monoclinic TiSn2Si3O12 (space group P2) by r²SCAN+rVV10 => energy relative to the composition-weighted average of TiSiO4 and SnSiO4 in their P2 forms -4.259 meV/atom
triclinic Ti2SnSi3O12 (space group P1) by PBE+U (remark: doubtful: it includes the strain energy of another functional's geometry) => energy relative to the composition-weighted average of TiSiO4 and SnSiO4 in their P2 forms -0.995 meV/atom